Simulation summary

Cd₃Zn₅S₆Te₂ (space group P3m1) by HISS+SOC → mean electron effective mass 0.19 m_e
COTe (space group R3m), +2% axial strain along [112̄0] at fixed cross-section by vdW-DF-cx (remark: doubtful) → mean electron effective mass 1.20 m_e
Na6Si2O7 (space group C2/m) by r2SCAN meta-GGA → mean electron effective mass 0.59 m_e
orthorhombic tridymite (SiO2) (space group C2221) by HSE06 hybrid DFT → mean electron effective mass 0.56 m_e; vs observed: SiO2 (amorphous): electron mass 0.5 m_e (film, tunnelling effective mass, thermally grown thin oxide, Fowler-Nordheim tunnelling)
C₅FeS₅ (space group C2/c), P = 6 GPa by HSE06 hybrid DFT → mean electron effective mass 3.32 m_e
TiSOCl₆ (space group P1̄), (001) biaxial strain, ε∥ = -3%, ε⊥ = 0 by rev-vdW-DF2 → mean electron effective mass 2.24 m_e
ZrTeSe₄ (space group C2/m), (100) biaxial strain, ε∥ = +3%, ε⊥ = 0 by r²SCAN+D3(BJ) → mean electron effective mass 0.15 m_e
MgB4 (space group Pnma), +3.6% biaxial strain in the (001) plane, other dimensions held by MS-PBEl (remark: doubtful: the gap is so narrow that the bands may be inverted) → mean electron effective mass 0.44 m_e
C14H12F12I2N2 (space group P-1), at 2 GPa by SCAN+rVV10 (remark: doubtful) → mean electron effective mass 7.28 m_e
SrBi₂SnO₆ (space group R3), ε_biax = -2.4% in the (101̄0) plane by DFT (PBEsol) → mean electron effective mass 1.02 m_e
Cd₃Sn₃S₄Se₂ (space group C2/m) by mBEEF (remark: doubtful) → mean electron effective mass 0.21 m_e
Ag₂HfSO₆ (space group R3) by DFT (PBEsol) → mean electron effective mass 0.38 m_e
CsNa₂TaSe₄ (space group I4̄2m) by AM05 → mean electron effective mass 0.88 m_e
SrMgS2 (space group Pmmn) by TASK → mean electron effective mass 0.50 m_e
delafossite CuAlO₂ (space group R3̄m), uniaxial [0001] strain of -2% by r2SCAN meta-GGA → mean electron effective mass 0.76 m_e
C₆Cl₄O₂ (space group P2₁/c), P = 4.5 GPa by r²SCAN+D3(BJ) (remark: doubtful) → mean electron effective mass 2.26 m_e